| Compound | Symmetry | Case | Functional | Remark | ⁵⁹Co nuclear quadrupole coupling constant [MHz] |
|---|---|---|---|---|---|
| rutile TiO2 | P42/mnm | Co on Ti's site, charge +1, spin 1, about C1 symmetry, nucleus: Co with 6 O at 1.81 to 1.92 Å, part of the defect, 1.81 Å from the atom with the most spin | r2SCAN on HSE06 geometries | not checked against measurements; this charge is never the stable one | -70.3 |